DFT results

[r2SCAN+rVV10] shorted Hf0.5Zr0.5O2 FeCAP (Pca21 phase, (001) orientation) with RuAl(110) on both sides, 8 cation planes thick, ordered alloy, CsCl-type RuAl strained to fit the film, abrupt single-domain model, polarization counted from cubic fluorite, with 1 O added for each outermost cation at its top interface, polarized away from the top interface (remark: not checked against measurements; an electrode reconstructed): out-of-plane polarization in the film's middle as a share of the bulk's = 100 %
[r2SCAN+rVV10] a shorted capacitor of polar (Pca21) Hf0.5Zr0.5O2 (111) between Ir(111) electrodes, 6 cation planes thick, ordered alloy, fcc Ir strained to fit the film, abrupt single-domain model, polarization counted from cubic fluorite, with 1/2 F added for each outermost cation at its top interface, polarized toward the top interface (remark: not checked against measurements): out-of-plane polarization in the film's middle as a share of the bulk's = 118 %
[r2SCAN+rVV10] short-circuited TiC(111)/Zn0.67Mg0.33O(0001)/TiC(111) capacitor with a wurtzite film and Ti-terminated electrodes, 8 cation planes thick, ordered alloy with zigzag chains of the rarer cation, rock-salt TiC strained to fit the film, single domain (remark: not checked against measurements; the electrode is strained by up to 6.1%; an interface reacted; carriers spilled into the film in r2SCAN+rVV10, so barriers and fields reflect a pinned band edge, not the interface): out-of-plane polarization in the film's middle as a share of the bulk's = 104 %
[r2SCAN+rVV10] short-circuited TaN(111)/Pca2_1-Hf0.5Zr0.5O2(001)/TaN(111) heterostructure with each electrode terminated by its Ta plane, 8 cation planes thick, ordered alloy, rock-salt TaN strained to fit the film, abrupt single-domain model, polarization counted from cubic fluorite, with 1/2 N added for each outermost cation at its top interface, polarized away from the top interface (remark: not checked against measurements; an electrode reconstructed): out-of-plane polarization in the film's middle as a share of the bulk's = 112 %
[r2SCAN+rVV10] parallel-plate capacitor of wurtzite-type Al0.67Sc0.33N(0001) with both Mo(110) plates grounded, 8 cation planes thick, ordered alloy with zigzag chains of the rarer cation, bcc Mo strained to fit the film, abrupt single-domain model, with Sc in place of all the outermost cations at its top interface, polarized toward the top interface (remark: not checked against measurements): out-of-plane polarization in the film's middle as a share of the bulk's = 106 %
[r2SCAN+rVV10] ferroelectric Pca2_1 ZrO2(111) film sandwiched between Ru(0001) electrodes under short-circuit conditions, 6 cation planes thick, hcp Ru strained to fit the film, abrupt single-domain model, polarization counted from cubic fluorite, with 1/2 O removed and 1/2 F added for each outermost cation at its top interface, polarized toward the top interface (remark: not checked against measurements): out-of-plane polarization in the film's middle as a share of the bulk's = 108 %